[r2SCAN+rVV10] C2H4/CoSi2(111), clean surface, Si-Co-Si trilayer termination, coverage 0.91 per nm², intact (remark: distant slab atoms move, so it may depend on the cell's size): d_min(C_ads-Si_surf) = 1.94 Å, largest change in C-C bond length on adsorption = 0.226 Å, largest Δd(C-H) on adsorption = 0.013 Å
[PBE0-D3(BJ)] the gas-phase reaction V(NtBu)I3 → V(NtBu)I2 + I: bond dissociation enthalpy (BDE) at 298 K = 204.0 kJ mol⁻¹, ΔS_rxn at 298 K and 1 bar = 160 J/(mol K)
[B3LYP-D4/C-PCM] third intermediate in the aqueous cleavage of the Si-O bond of SiF3-OSiH3 (a cluster model of SiO2) by water (helped by NH3), 3 further explicit waters, etchant at 1 mol/L, associative path; at this point: adduct: silicon–oxygen separation along the bond to the leaving group = 1.739 Å
[PBE0-D3(BJ)/SMD//B3LYP-D4] conversion of CH3C(O)OOH and Ge(SiH3)3(OSiH3) to CH3COOH and Ge(SiH3)2(OSiH3)2 in an aqueous medium, undissociated molecules at 1 mol/L in pure water, no explicit solvent (remark: checked against only a few measurements): reaction free energy at 25 °C = -416.9 kJ mol⁻¹
[optB88-vdW//rev-vdW-DF2] SiH3I(ads) on Mo3Si(110) with Si termination (remark: the same calculation in rev-vdW-DF2 missed its lab check on binding energies; some starts fell apart, so it may be short-lived): harmonic ΔG_ads at 200 °C, 10 Pa = -0.30 eV, harmonic ΔG_ads at 300 °C, 10 Pa = -0.04 eV, harmonic ΔG_ads at 400 °C, 10 Pa = 0.22 eV
[r2SCAN] zinc-blende Si0.5Ge0.5, chromium on the silicon site (Cr_Si), an ordered alloy, in its lowest form at each charge (remark: not checked against measurements): minimum principal component of the elastic dipole tensor, charge state -1, Fermi level at the valence band maximum (positive for expansion) = -0.7 eV, intermediate principal value of the elastic dipole tensor (positive = expansive) for charge state -1, Fermi level at the VBM = 0.0 eV, elastic dipole tensor, max. principal value (q = -1, EF at VBM, > 0 for expansion) = 7.9 eV
[r2SCAN+rVV10] P42/nmc ZrO2 containing 12.5 cation% La, 6.25 cation% Ti and compensating vacancies on 3.12% of O sites, stress-free, one quasi-random Zr26La4Ti2O62 cell (remark: the tetragonal cell is distorted, and is tetragonal only on average): average Born effective charge of La = 4.23 e, average Born effective charge of Zr = 5.41 e, average Born effective charge of Ti = 4.95 e, average Born effective charge of O = -2.70 e
[r2SCAN+rVV10] β-Si3N4(0001) surface with OH and NH densities of 6.0 and 6.0 nm⁻², respectively, reaction N-H* + Ru(dmpd)2 → N-Ru(dmpd)* + Hdmpd (Ru(dmpd)2 = bis(2,4-dimethylpentadienyl)ruthenium), 1.50 nm² cell (remark: this method missed its lab check on barriers; a higher saddle may lie on the way; the slab has a lower form): barrier height measured from the adsorbed state = 2.31 eV, transition-state energy relative to the separated reactants = 1.41 eV
[LAK + Boltzmann transport with a constant relaxation time] pyrochlore bismuth iridate, r2SCAN structure (remark: the same calculation in r2SCAN missed its lab check on Hall coefficients for a constant mean free path): ordinary Hall coefficient for ωcτ ≪ 1 at 295 K (RH < 0 for electrons) = 3.29 ×10⁻¹⁰ m³/C
[HISS] one H substituting for O in amorphous InGaZnO4 (remark: a learned potential made the glass; not checked against measurements; leaves out levels buried in the valence band; some of its traps are shallow in r2SCAN, and may ionise in a larger cell): σ(occupied KS defect level) over sites, q = -1 = 0.52 eV
[HSE06] monoclinic HfO2 in P21/c, Au on Hf's site, net spin 1 μB at charge +2 and 0 μB at charge +1: mass-weighted lattice relaxation ΔQ between the +2 and +1 charge states = 2.99 amu^½ Å, largest atomic displacement between the +2 and +1 charge states = 0.14 Å
[RPBE//rev-vdW-DF2] the reaction Cu(P(CH3)3)(acac)* + O* → Cu(CH3C(O)CHC(CH2)O)(P(CH3)3)* + OH* on Cu(111), acac: acetylacetonate (remark: this method puts whole depositions too far uphill): ΔEr (each adsorbed species calculated separately) = 0.11 eV
[r2SCAN+rVV10] polar orthorhombic (Pca21) Hf0.75Zr0.25O2 with La on 12.5% of the cation sites and compensating vacancies on 3.12% of the O sites, stress-free, one quasi-random Hf21Zr7La4O62 cell, single domain, axis 1 the long one and 3 along the polarization as counted from fluorite (remark: not checked against measurements): piezoelectric tensor element e31 = -1.24 C/m2, piezoelectric tensor element e32 = -1.34 C/m2, piezoelectric tensor element e15 = 0.06 C/m2, piezoelectric tensor element e24 = 0.49 C/m2
[ωB97M-V//r2SCAN+rVV10] hydroxylated α-cristobalite SiO2(101) with 4.9 single silanols per nm², reaction O-H* + SiMe2(NMe2)2 → O-SiMe2(NMe2)* + HNMe2 (first ligand exchange), 1.63 nm² cell (remark: r2SCAN+rVV10 missed its lab check on barriers; a higher saddle may lie on the way): ΔE‡ (from the adsorbed state) = 0.44 eV, transition-state energy relative to the separated reactants = -0.53 eV
[LDA] zinc blende Ga0.75Sc0.25N with Lu on 4.17% of the cation sites, stress-free, one quasi-random Ga34Sc12Lu2N48 cell (remark: not checked against measurements): cell parameter a = 4.568 Å
[r2SCAN] amorphous indium zinc oxide (1:3 In:Zn) with one O replaced by F, at an O site originally bonded to In at 2.08 Å, In at 2.11 Å, Zn at 2.15 Å, In at 2.35 Å, Fermi level at the conduction band minimum, against ½F2 and ½O2 (remark: a learned potential made the glass; not checked against measurements; one site in one model; in a larger cell the conduction band may take its electrons): E_form, charge state -1 = 2.26 eV
[r2SCAN] N_O in amorphous In-Ga-Zn-O (In:Ga:Zn = 3:1:1), at an O site originally bonded to Zn at 1.91 Å, Zn at 1.94 Å, In at 2.10 Å (remark: a learned potential made the glass; not checked against measurements, and a related check on crystals missed; a single hole may be bound too weakly; one site in one model; may include the glass's own relaxation; includes a lasting rearrangement of the glass): (1+/0) thermodynamic transition level below the conduction band edge = 0.90 eV, (1+/0) thermodynamic transition level above the valence band edge = 0.24 eV
[RPBE on r2SCAN+rVV10 geometries] Co(0001)-(1×1)-H with H in all fcc hollows: workfunction = 4.71 eV
[rev-vdW-DF2] single Ir adatom on 4H-SiC(0001), with one H on each top Si atom (remark: the same calculation in r2SCAN+rVV10 missed its lab check on metal adatoms; the adatom is metastable, as it's lower once it enters or rearranges the surface; it has partly or wholly broken a bond of the surface): energy of adsorption from the free atom (negative for stable adsorption) = -4.365 eV
[HISS] Hf on Ga's site with added H near the interface of amorphous Al2O3 on amorphous InGaZnO4, 3.8 Å into the amorphous InGaZnO4 from interface 1 (remark: one site in one model; includes a wider rearrangement of the stack; not checked against measurements): hydrogen binding energy (positive when bound, relative to the free atom) for EF at the top of the valence band of amorphous InGaZnO4 = 6.41 eV, binding energy with respect to atomic H (positive = exothermic binding) at EF = EV + Eg/2 of amorphous InGaZnO4 = 4.64 eV, binding energy of H relative to a free H atom (positive if bound), Fermi level at the CBM of amorphous InGaZnO4 = 2.86 eV
[PBEsol + harmonic transition-state theory on rescaled r2SCAN geometries and vibrations] Mo in Im-3m, N migration by the interstitial mechanism (remark: the same calculation in r2SCAN missed its lab check on diffusivities): log₁₀[D(100 °C)/(m² s⁻¹)] = -18.6, log₁₀[D(400 °C)/(m² s⁻¹)] = -13.4, log₁₀[D(800 °C)/(m² s⁻¹)] = -11.0, diffusion activation energy Q (from the slope of the Arrhenius plot at 400 °C) = 0.87 eV, log10 D0 (D0 in m²/s, T = 400 °C) = -6.9
[r2SCAN ΔSCF on r2SCAN+rVV10 geometries] clean TiN(100), C atom (in C5H2F5O2; bonded to 2 C and O; one of 2 alike) of reacted hexafluoroacetylacetone (enol) (split into C5H2F5O2 (on Ti) and F (on Ti)), coverage 0.86 per nm² (remark: not checked against measurements; other products may be lower): core-level C 1s binding-energy shift (relative to C bonded to O and 2 C in gaseous Hhfac, 1.31, 1.36 and 1.52 Å from its heavy neighbours, after adding the adsorbate-free surface's work function) = -4.53 eV, initial-state part of the C 1s shift (relative to C bonded to O and 2 C in gaseous Hhfac, 1.31, 1.36 and 1.52 Å from its heavy neighbours, after adding the adsorbate-free surface's work function) = -2.50 eV, final-state (screening) part of the C 1s shift (relative to C bonded to O and 2 C in gaseous Hhfac, 1.31, 1.36 and 1.52 Å from its heavy neighbours, after adding the adsorbate-free surface's work function) = -2.03 eV
[transition-state theory on HSE06-D3(BJ)//r2SCAN+rVV10] amorphous Ta2O5 with 4.7 OH per nm², (1-ethyl-1,4-cyclohexadiene)(ethylbenzene)ruthenium adsorbed, 1.27 nm² cell, gas at 10 Pa (remark: not checked against measurements; one patch of a glass that a learned potential made; the slab has a lower form): log10(equilibrium coverage) of the molecularly adsorbed species at 250 °C, as a fraction of sites and with reactions neglected = -0.1
[harmonic transition-state theory on optB88-vdW//rev-vdW-DF2] the reaction CH3C(O)CHCHCHCH* + O* → CH2C(O)CHCHCHCH* + OH* on Rh(111) (remark: the same calculation in rev-vdW-DF2 missed its lab check on barriers; the barrier may be too low, as DFT didn't follow the whole path): log10 of the forward rate constant in s⁻¹ at 200 °C, per site at unit coverages = 2.5, log10 of the forward rate constant in s⁻¹ at 300 °C, per site at unit coverages = 4.3, log10 of the forward rate constant in s⁻¹ at 400 °C, per site at unit coverages = 5.6, log10 of the reverse reaction rate per site in s⁻¹ at unit coverages and 300 °C = 4.5